Calculated properties

Task: estimate the DFT-PBEsol result for FePt4Rh5 (P4/mmm, No. 123) (remark: not the ground state).
Answer: volume 13.9 Å³ per atom

Task: estimate the mBEEF result for the neutral point defect S_Se in ordered PtSSe0.5Te0.5 (P2/m, No. 10) (24-atom supercell, elemental reference states) (remark: doubtful: it includes the strain energy of another functional's geometry).
Answer: formation energy 0.06 eV

Q: What does DFT-PBEsol give for KNaRbSb (F-43m, No. 216)?
A: The elastic constant C44 is 8.94 GPa, the Poisson's ratio (Hill average) is 0.287, the longitudinal speed of sound in a polycrystal is 2.872 km/s, the transverse speed of sound in a polycrystal is 1.571 km/s and the elastic Debye temperature is 161.5 K.

Q: What does HISS give for a (110)-oriented Br6Fr2Nb surface (Fm-3m, No. 225) (d_slab = 3.8 Å)?
A: The calculated band gap is 0.00 eV.

Task: estimate the DFT-PBEsol result for the neutral point defect N_C (site 1 of 2) in C4K3N4O2Re (P-1, No. 2) (28-atom supercell, elemental reference states).
Answer: formation energy 0.14 eV

Q: What does DFT-HSE06 give for the neutral point defect Va_F in F6InMoZn (P312, No. 149) (27-atom supercell, elemental reference states) (remark: doubtful: it includes the strain energy of another functional's geometry)?
A: The formation energy is 5.26 eV.

Task: estimate the r2SCAN+D4 result for a (100)-oriented ordered Cd0.2Zn0.8O surface (I-4, No. 82) (d_slab = 3.7 Å).
Answer: electron affinity 4.83 eV

Q: What does DFT-r2SCAN give for the point defect Rh_Si in xifengite (Fe5Si3) (1/12 substitution) (remark: doubtful: the cells may differ in a second way, such as a distortion that only some of them made, so their differences needn't come from the stated change)?
A: The lattice constant a is 6.771 Å, the lattice constant c is 4.662 Å, the mean distance from the doped site to its 11 nearest neighbours is 2.545 Å and the change in volume per atom is 2.566 %.

Task: estimate the DFT-HSE06 result for the point defect In_Hf in HfSi2 (C2/c, No. 15) (1/10 substitution).
Answer: substitution energy 5.12 eV

Task: estimate the DFT-PBEsol result for Ga2In2IrSr (Pmma, No. 51).
Answer: formation energy -0.49 eV per atom

Q: What does DFT-r2SCAN give for the neutral point defect Va_O (site 2 of 4) in Ge2O7ScY (C2, No. 5) (33-atom supercell, elemental reference states)?
A: The formation energy is 4.28 eV.

Q: What does PBEsol+D3(BJ)+SOC give for a (001)-oriented ordered Ga0.5Al0.5P surface (P2/m, No. 10) (d_slab = 19.4 Å)?
A: The electron affinity is 4.12 eV.

Q: What does PET-OMat-S (machine-learned potential) give for a (11-20)-oriented Al2B2P3Sb surface (R3m, No. 160) (d_slab = 3.7 Å)?
A: The surface energy is 0.55 J/m².

Q: What does r2SCAN+D3(BJ) give for the point defect Si_B (next to 2 N) in AsB5N2P2 (I-4m2, No. 119) (1/25 substitution)?
A: The substitution energy is 1.48 eV.

Q: What does DFT-r2SCAN give for a neutral C vacancy in CsRbC2 (Pnma) (32-atom cell) (remark: doubtful)?
A: The largest spin moment on one atom is 1.582 μB.

Q: What does vdW-DF-cx give for the (110) surface of RuFeIrSi (F-43m) (8.3 Å film) (remark: doubtful: it includes the strain energy of another functional's geometry)?
A: The surface energy is 2.53 J/m².